DFT results

Ba2NiUO6 (space group Fm-3m, cubic) by r2SCAN+U (remark: the magnetic order is undecided) -> magnetic moment per atom 0.20 μB per atom
SrCa2Sb2 (space group P-3m1, trigonal) by HSEsol -> magnetic moment per atom 0.00 μB per atom